Computed values

The (101) surface of HoZrSb in I4/mmm (ending in half a plane of Zr over Ho) was studied in r2SCAN+rVV10, where its Δz of surface Zr (positive away from the slab center) equals -0.18 Å.

A nickel atom occupying a silicon lattice site (Ni_Si) in silicon diselenide in I4̄2d, tetragonal (at the defect's most favorable μ limit) was studied in r2SCAN+rVV10 with HSE06 band edges, where its defect formation enthalpy with the Fermi energy at midgap equals 1.19 eV.

Within DFT-r2SCAN, the N_Sr–Sr_N double antisite in strontium mononitride in C2/m, monoclinic (charge: 0) (remark: ends as another defect, in which an exchanged atom lies far from the site that it was given) is found to have an energy cost of swapping two nearby atoms of 6.02 eV.

Within r2SCAN with HSE06 band edges, a potassium atom occupying a barium lattice site (K_Ba) in Ba₄PtTi₂O₁₀ in Cmce, orthorhombic (8f (0, 0.23, 0.1), growth conditions giving the lowest defect formation energy) (remark: further charges may be stable) is found to have an energy of formation for net charge 0 with the electron chemical potential at the VBM of 0.71 eV and an energy of formation for net charge -1 with the electron chemical potential at the VBM of 1.46 eV.

Within DFT-HSE06, Ti₂Pt₂AlSb (101) in I4̄2d, tetragonal (terminated by half a plane of Pt over TiSb, from the bulk band edges) is found to have an ionization energy of 4.7 eV.

A random alloy of Co0.254Al0.746 in Fm-3m was studied in DFT-r2SCAN (remark: The cell didn't keep the structure that is given, since its atoms moved up to 2.0 Å from their sites and it was strained by 9%, so its values are those of a distorted form), where its volume per atom equals 14 Å³/atom.

The Al_Ga–Ga_Al double antisite in ordered Ga₀.₂₅Al₀.₇₅N in P4̄3m, cubic (charge: 0) was studied in DFT-r2SCAN, where its energy cost of swapping two nearby atoms equals 0.01 eV.

Within DFT-r2SCAN, Znᵢ diffusion in wurtzite aluminum nitride (q = 0) (remark: this method missed its lab check) is found to have a migration energy within the (0 0 1) plane of 0.40 eV.

A tellurium antisite on the indium site (Te_In) in chalcopyrite silver indium telluride was studied in r2SCAN+rVV10 with HSE06 band edges, where its zero-phonon energy for electron capture at a centre of charge +1 equals 0.64 eV, its lattice relaxation energy for electron capture by the +1 charge state equals 0.65 eV, its average phonon energy ⟨ħω⟩ for electron trapping at a defect of charge +1 equals 11 meV, its HR factor S, lower limit (e⁻ capture, charge state +1) equals 56.7 and its classical electron capture barrier for charge state +1 equals 0.00 eV.

Within r2SCAN+U, a random solid solution of V₀.₉Ti₀.₁O₂ in Pnma, orthorhombic is found to have an E_f of -2.5 eV/atom.

S vacancy in CdInPS in R3m was studied in r2SCAN+rVV10 with HSE06 band edges, where its (2+/0) CTL above the VBM equals 0.56 eV and its (2+/0) CTL below the CBM equals 1.02 eV.

Cl on S's site next to interstitial H in 2H-MoS2 in P63/mmc was studied in DFT-r2SCAN, where its metastable (2+/+) CTL above the VBM equals 0.33 eV and its metastable (+/0) CTL above the VBM equals 0.35 eV.

LaMnSbO (100) in P4/nmm, tetragonal (terminated by LaMnSbO over LaMnSbO) was studied in DFT-r2SCAN, where its Δz of surface La (positive away from the slab center) equals -0.24 Å, its Δz of surface Mn (positive away from the slab center) equals -0.15 Å, its Δz of surface Sb (positive away from the slab center) equals 0.17 Å and its Δz of surface O (positive away from the slab center) equals -0.26 Å.

Sc₂CrC₃ (010) in Pbam, orthorhombic (terminated by C over Sc) was studied in DFT-r2SCAN, where its work function Φ equals 3.6 eV.

Within DFT-r2SCAN, a neutral missing titanium atom (v_Ti) in ZrTi₂O in Cmmm, orthorhombic (Ti-rich chemical potentials) is found to have a formation energy without structural relaxation of 2.76 eV and a ΔM_tot of 0.0 Bohr magnetons.

Within r2SCAN+rVV10, the (100) surface of In4AsP3 in P-43m (ending in half a plane of AsP over 2 In) is found to have a Δz of surface As (positive away from the slab center) of 0.11 Å and a Δz of surface P (positive away from the slab center) of -0.02 Å.

ScNiSn in Pnma, orthorhombic was studied in DFT-r2SCAN, where its Fermi-level density of states g(E_F) in the presence of SOC equals 0.44 per eV per atom.

O vacancy in Cd4OS3 in Pmn21 (in the growth that favours it most) was studied in r2SCAN with HSE06 band edges (remark: further charges may be stable), where its energy of formation for net charge +2 with the electron chemical potential at the VBM equals -1.25 eV, its energy of formation for net charge +1 with the electron chemical potential at the VBM equals 0.06 eV and its energy of formation for net charge 0 with the electron chemical potential at the VBM equals 0.50 eV.

A missing oxygen atom (v_O) in B-tantalum pentoxide (8f site at (0.11, 0.45, 0.97)) was studied in r2SCAN with HSE06 band edges (remark: further charges may be stable), where its no-phonon line energy for hole trapping by the defect in charge state +1 equals 3.84 eV, its relaxation energy for hole capture in charge state +1 equals 0.99 eV, its average phonon energy ⟨ħω⟩ for hole trapping at a defect of charge +1 equals 74 meV, its Huang–Rhys factor (lower bound) for hole capture in the +1 charge state equals 13.5, its classical barrier for nonradiative hole capture in charge state +1 equals 2.05 eV and its E_em (radiative h⁺ capture, initial charge +1) equals 2.85 eV.

The (0001) surface of PbNiF6 in R-3 (ending in half a plane of Ni over 3 F, from the bulk band edges) was studied in DFT-HSE06, where its electron affinity equals 7.0 eV.

Within PBE0, S on O's site next to interstitial F in α-quartz SiO2 in P3221 (remark: S_O–F_i(+3) can rearrange into a lower defect; S_O–F_i(+3) may not be converged; the host may rearrange around S_O–F_i(+3); S_O(+2) may not be converged; the host may rearrange around S_O(+2); F_i(+1) can rearrange into a lower defect; F_i can rearrange into a lower defect) is found to have a pairing energy (energy released on pairing) for (S_O–Fᵢ)³⁺ from S_O²⁺ + Fᵢ⁺ of 2.18 eV.

Within r2SCAN with HSE06 band edges, a nickel atom occupying a gallium lattice site (Ni_Ga) in ordered In₀.₂₅Ga₀.₇₅N in P3m1, trigonal (Wyck. 1b, frac. coords. 1/3 2/3 0.26) (remark: further charges may be stable) is found to have an acceptor ionization energy (0/−) of 1.38 eV and a (0/−) CTL below the CBM of 0.48 eV.

Within DFT-r2SCAN, Pt₂B (0001) in P6₃/mmc, hexagonal (terminated by Pt over B) is found to have an azimuthally averaged tensile surface stress of 4.2 N/m.

A random alloy of Sc0.7In1.3Si2O7 in C2/m was studied in DFT-r2SCAN, where its average first-neighbour Sc–O interatomic distance equals 2.13 Å and its average first-neighbour In–O interatomic distance equals 2.18 Å.